1. MoAu [P2<sub>1</sub>/m, no. 11]: r2SCAN density 14.38 g cm⁻³, average nearest-neighbor distance 2.623 Å, lattice parameter along the a axis 2.773 Å, b 3.106 Å, c-axis lattice parameter 7.870 Å, conventional unit cell angle β 93.28 degrees
2. TaNb3Ni4Ga4 [P-43m]: HSE06 density 8.748 g cm⁻³, average nearest-neighbor distance 2.466 Å, lattice parameter along the a axis 5.696 Å, average distance from Ta to its 4 nearest neighbors 2.466 Å, average distance from Nb to its 4 nearest neighbors 2.467 Å
3. Hf2VS2Se4 [P3m1]: r2SCAN+D3(BJ) density 6.402 g cm⁻³, average nearest-neighbor distance 2.557 Å, lattice parameter along the a axis 3.622 Å, c-axis lattice parameter 17.99 Å, mean distance between the vanadium site and the 6 closest atoms 2.493 Å
4. Cd<sub>3</sub>Nb<sub>2</sub>O<sub>8</sub> [C2/m, no. 12]: r2SCAN density 5.806 g cm⁻³, average nearest-neighbor distance 1.957 Å, lattice parameter along the a axis 10.82 Å, b 6.564 Å, c-axis lattice parameter 5.618 Å, conventional unit cell angle β 111.1 degrees
5. Zn4CdS5 [I-4m2]: r2SCAN density 4.300 g cm⁻³, average nearest-neighbor distance 2.358 Å, lattice parameter along the a axis 3.864 Å, c-axis lattice parameter 27.63 Å, mean distance between the zinc site and the 4 closest atoms 2.342 Å
6. AlNiCu [P4mm, no. 99]: r2SCAN density 6.939 g cm⁻³, average nearest-neighbor distance 2.459 Å, lattice parameter along the a axis 2.940 Å, c-axis lattice parameter 8.261 Å, mean distance between the aluminum site and the 12 closest atoms 2.628 Å
7. tetragonal molybdenum(IV) oxide: r2SCAN density 6.205 g cm⁻³, average nearest-neighbor distance 1.998 Å [expt.: MoO2 (tugarinovite, P21/c): density 6.58 g/cm³ (calculated from X-ray cell)]
8. Li<sub>2</sub>CaCl<sub>2</sub>Br<sub>2</sub> [Cmmm, no. 65]: r2SCAN density 2.810 g cm⁻³, average nearest-neighbor distance 2.739 Å, lattice parameter along the a axis 7.627 Å, b 11.14 Å, c-axis lattice parameter 3.961 Å, mean distance between the calcium site and the 6 closest atoms 2.786 Å
9. Li<sub>3</sub>GaI<sub>4</sub> [I4/mmm, no. 139]: r2SCAN density 4.162 g cm⁻³, average nearest-neighbor distance 3.008 Å, lattice parameter along the a axis 6.245 Å, c-axis lattice parameter 12.24 Å, average distance from Li to its 6 nearest neighbors 3.086 Å
10. ScAg<sub>5</sub> [P4/mmm, no. 123]: r2SCAN density 8.927 g cm⁻³, average nearest-neighbor distance 2.863 Å, lattice parameter along the a axis 3.433 Å, c-axis lattice parameter 9.223 Å, mean distance between the scandium site and the 12 closest atoms 3.033 Å
11. HfCr2 [Fd-3m]: r2SCAN density 10.69 g cm⁻³, average nearest-neighbor distance 2.638 Å, lattice parameter along the a axis 7.054 Å, mean distance between the hafnium site and the 16 closest atoms 2.957 Å [expt.: a = 7.14 Å (C15); HfCr2 (C14, P63/mmc): density 10.2 g/cm³]
12. ordered Sr<sub>0.75</sub>Ca<sub>0.25</sub>S [Pm-3m, no. 221]: HSE06 density 3.380 g cm⁻³, average nearest-neighbor distance 2.980 Å, lattice parameter along the a axis 5.961 Å, average distance from S to its 6 nearest neighbors 2.980 Å
13. Hf2ZrGeO8 [C222]: r2SCAN density 6.828 g cm⁻³, average nearest-neighbor distance 1.974 Å, lattice parameter along the a axis 5.528 Å, b 10.30 Å, c-axis lattice parameter 5.544 Å, mean distance between the zirconium site and the 6 closest atoms 2.087 Å
14. YClI<sub>2</sub> [C2/m, no. 12]: HSE06+D3 density 3.724 g cm⁻³, average nearest-neighbor distance 2.832 Å, lattice parameter along the a axis 7.562 Å, b 12.43 Å, c-axis lattice parameter 7.541 Å, conventional unit cell angle β 107.8 degrees
15. Ba<sub>2</sub>Ca<sub>2</sub>SbTe<sub>2</sub>Cl [I4/mmm, no. 139]: HSE06 density 4.203 g cm⁻³, average nearest-neighbor distance 3.230 Å, lattice parameter along the a axis 6.592 Å, c-axis lattice parameter 13.95 Å, average distance from Ba to its 6 nearest neighbors 3.360 Å, average distance from Ca to its 6 nearest neighbors 3.375 Å
16. SrAlF<sub>6</sub> [Fm-3m, no. 225], +3.6% biaxial strain parallel to (001): r2SCAN density 2.397 g cm⁻³, average nearest-neighbor distance 1.878 Å, shortest center-to-vertex distance in the F coordination polyhedron 1.784 Å, largest F–ligand distance in the first coordination shell 1.821 Å, lattice strain perpendicular to the (001) planes -0.805 %